Compound; Symmetry; Method; Remark; Energy of mixing from MgO and CdO in the Fm-3m structure [meV/atom]
MgCdO2; P4/mmm; PBE; doubtful: it includes the strain energy of another functional's geometry; 133.9
MgCd₃O₄; Pm3̄m; r²SCAN; doubtful: the cell and its end members may not have kept one structure; 106.7